We ran DFT (r2SCAN) on Ba$_{2}$InO$_{3}$Br [P4/nmm, #129] and found that its theoretical lowest direct bandgap is 2.99 eV.